First-principles data

Nb<sub>8</sub>Fe intermetallic in Fmmm, external pressure of 8 GPa
functional: WC
density of electronic states g(E) within roughly 0.2 eV on either side of the Fermi level: 0.953 states/eV per atom